PbVGe2 (P4/mmm) by DFT (PBEsol) → V/N 23.0 A^3/atom
Ca3Co2O14Si4 (Cm) by PBE+U → V/N 13.8 A^3/atom